DFT results

Pb2ZnS3 [Immm, orthorhombic] by mBJ -> electron effective mass 0.31 electron masses
ordered Ga0.75Al0.25As0.75Sb0.25 [R3m, rhombohedral] by DFT-r2SCAN -> electron effective mass 0.05 electron masses
BeZnSi2As4 [I-4, tetragonal] by DFT-HSE06 (remark: doubtful) -> electron effective mass 0.39 electron masses
Li2Ag2TiS4 [I-42m, tetragonal] by SG4 (remark: doubtful) -> electron effective mass 0.75 electron masses
ZrGe2O6 [P-31m, trigonal] by WC (remark: doubtful) -> electron effective mass 0.85 electron masses
Sc2O2S [P-3m1, trigonal] by TM -> electron effective mass 0.82 electron masses
ordered Hg0.75Zn0.25Se0.5Te0.5 [Amm2, orthorhombic] by HISS -> electron effective mass 0.05 electron masses
ordered Sc0.625Al0.375N [Immm, orthorhombic] by DFT-PBEsol -> electron effective mass 0.25 electron masses
Li4SrAs2 [R-3m, rhombohedral] by DFT-r2SCAN -> electron effective mass 0.41 electron masses
InAl2P2Bi [Cm] by DFT-r2SCAN -> electron effective mass 0.10 electron masses
LaPdP [F-43m, cubic] by DFT-HSE06 -> electron effective mass 0.45 electron masses
YSbO4 [Cmmm, orthorhombic] by DFT-HSE06 -> electron effective mass 0.33 electron masses
CdPSeS2 [C2/m] by LMBJ -> electron effective mass 0.35 electron masses
BeMn3Te4 [Cm] by HSEsol (remark: doubtful) -> electron effective mass 0.55 electron masses
KLi4NBr2 [R-3m, rhombohedral] by DFT-HSE06 -> electron effective mass 0.39 electron masses
Sr3BaS4 [P4/mmm] by DFT-PBEsol (remark: doubtful) -> electron effective mass 0.42 electron masses